{"formula": "rhombohedral BiScO3", "sg": "No. 167", "xc": "revTPSS", "calculated Eg [eV]": 2.04}
{"formula": "rhombohedral MgCdGeSiO6", "sg": "No. 146", "xc": "mBJ", "calculated Eg [eV]": 5.09}
{"formula": "monoclinic CsGeI3", "sg": "No. 11", "xc": "HSE06@PBE", "calculated Eg [eV]": 3.14, "observed": "CsGeI3 (phase not stated): band gap = 1.63 eV (direct)"}
{"formula": "liberite (Li2BeSiO4)", "case": "+2.25% uniaxial deformation along [010]", "xc": "GGA-PBEsol", "calculated Eg [eV]": 5.83}
{"formula": "tetragonal SnWO5", "sg": "No. 107", "xc": "r²SCAN", "calculated Eg [eV]": 2.66}
{"formula": "CsCNS", "sg": "Pnma", "xc": "HSE06@PBE", "calculated Eg [eV]": 5.39}
{"formula": "rhombohedral Bi2FeAlO6", "sg": "No. 146", "case": "(11-20) biaxial strain, ε = +1.6%", "xc": "GGA-PBE", "calculated Eg [eV]": 0.95}
{"formula": "antifluorite Li2S", "xc": "AM05", "calculated Eg [eV]": 3.34}
{"formula": "NiAs-type CrTe", "case": "(11-20) biaxial strain, ε = +2.4%", "xc": "BLYP", "calculated Eg [eV]": 0.00, "observed": "unstrained CrTe (B8_1 (NiAs type), P63/mmc): band gap = 0 eV (metallic, no gap)"}
{"formula": "cubic MgHg3", "sg": "No. 221", "xc": "r2SCAN+rVV10", "calculated Eg [eV]": 0.00}
{"formula": "tetragonal Ba2TaSnO6", "sg": "No. 123", "case": "(100) biaxial strain, ε = -1.2%", "xc": "GGA-PBEsol", "calculated Eg [eV]": 0.00}
{"formula": "Hf3TiO8", "sg": "P2/m", "case": "at 1.5 GPa", "xc": "r2SCANh", "calculated Eg [eV]": 3.59}
{"formula": "rutile TiO2", "sg": "P42/mnm", "xc": "GW (G0W0 from PBE)", "calculated Eg [eV]": 3.16, "observed": "band gap = 3.02 eV (rutile)"}
{"formula": "tetragonal SnSi4C5", "sg": "No. 82", "xc": "r²SCAN", "calculated Eg [eV]": 1.97}
{"formula": "trigonal NbWAl10", "sg": "No. 149", "case": "+3% biaxial (0001) strain at constant perpendicular cell length", "xc": "r²SCAN", "calculated Eg [eV]": 0.00}
{"formula": "hexagonal Pt2Si", "sg": "No. 194", "case": "at a pressure of 10 GPa", "xc": "GGA-PBEsol", "calculated Eg [eV]": 0.00}